When a freestanding (100)-oriented Hf0.5Zr0.5O2 thin film 6 cation layers thick, cut from the ferroelectric orthorhombic Pca2_1 phase (polar axis c, Hf and Zr in alternate planes, with 2 × (O replaced by NH) on each face per 26 Å² cell) is calculated with one-shot HSE06 on r2SCAN+rVV10 orbitals and geometries (remark: not checked against measurements; sensitive to the arrangement of H), the change in ionisation energy from the bare film (from the bulk band edge, mean of both faces) is -1.99 eV. We ran one-shot HSE06 on r2SCAN+rVV10 orbitals and geometries on a free-standing (110) slab of monoclinic (P21/c) ZrO2 with 8 cation layers (with 3 × (O replaced by NH) on each face per 39 Å² cell) (remark: not checked against measurements; sensitive to the arrangement of H) and found that its change in ionisation energy from the bare film (from the bulk band edge, mean of both faces) is -0.66 eV. We ran one-shot HSE06 on r2SCAN+rVV10 orbitals and geometries on a free-standing (-111) film of 2 cation layers cut from monoclinic (P21/c) HfO2 (with 4 H2O taken up on each face per 44 Å² cell) (remark: not checked against measurements; some molecules are loosely bound and turn easily; sensitive to the arrangement of H) and found that its change in ionisation energy from the bare film (from the bulk band edge, mean of both faces) is -1.73 eV.